formula; space group; method; E_form [eV per atom]
Pb3CdSeTe3; #38; GGA-PBEsol; -0.4